Simulation summary

decomposition of H2O2* to OOH* + H* over Rh(111) in the presence of coadsorbed cyclopentadienyl (Cp) at 1.9 nm⁻², lateral cell area: 1.57 nm² / rev-vdW-DF2 (remark: a reactant or product has no intact minimum; further bonds break past the saddle) / O-H separation at the saddle point for the dissociating bond: 1.48 angstrom / abs(ν_imag) at the TS, rigid slab: 631 cm-1 / net Bader charge on the adsorbate in the activated complex: -0.36 e / ZPE correction to the forward barrier: -0.20 eV
dissociation of adsorbed H2O into OH* and H* on Ru(0001) bearing 1.3 hexafluoroacetylacetonate per nm², 1.59 nm² cell, hfac: hexafluoroacetylacetonate / rev-vdW-DF2 (remark: the barrier may be too high, as the path starts above the reactants' lowest state) / O-H separation at the saddle point for the dissociating bond: 1.47 angstrom / abs(ν_imag) at the TS, rigid slab: 1155 cm-1 / net Bader charge on the adsorbate in the activated complex: -0.32 e / ZPE correction to the forward barrier: -0.24 eV
bond-breaking step HCOOH* → HCOO* + H* on iodine-precovered molybdenum (321), 5.4 I nm⁻², lateral cell area: 1.11 nm² / rev-vdW-DF2 / O-H separation at the saddle point for the dissociating bond: 1.23 angstrom / abs(ν_imag) at the TS, rigid slab: 1167 cm-1 / net Bader charge on the adsorbate in the activated complex: -0.44 e / ZPE correction to the forward barrier: -0.13 eV